Formula	Symmetry	Method	Result
triclinic Ca4N4Zr	P-1	HSE06 hybrid DFT	computed Eg (direct) 2.26 eV; computed band gap including spin-orbit coupling 2.16 eV; density 3.35 g/cm³; energy above the convex hull of competing phases -10 meV atom⁻¹
rhombohedral N2NaTa	R-3m	HSE06 hybrid DFT	computed Eg (direct) 2.92 eV